DFT results

According to rVV10, CaIn₂Cl₄ [C2/m, #12] has a volume of 29 Å³/atom.